1. Bi-doped 4H-SiC (P6₃mc, 1.56% of C sites substituted, 7.6×10²⁰ cm⁻³), neutral dopant in a periodic supercell, hexagonal site with 4 Si neighbors, undoped r2SCAN lattice parameters, 3m site symmetry, without SOC: TASK on r²SCAN geometries (remark: not checked against measurements; another form is close in energy, and other methods may prefer it; the valence band edge is ill-defined) calculated mean Bi p-like gap-state energy above the VB edge 0.24 eV, calculated lower edge of the Bi p gap level relative to the VBM -0.05 eV, calculated top of the Bi p level in the gap, above the valence band edge 0.58 eV, filling fraction of the gap level with Bi p character 100 %, share on Bi of the Bi p level in the gap 29 %